Calculated properties

When the (01-1) facet of AgBSe2 [P-1] (Se termination above Ag) is calculated with r2SCAN+rVV10, the mean in-plane tensile surface stress is -0.1 N/m.